Calculated properties

Task: estimate the DFT-HSE06 result for orthorhombic HgCr2Se3S (Imm2, No. 44).
Answer: calculated band-gap energy 0.54 eV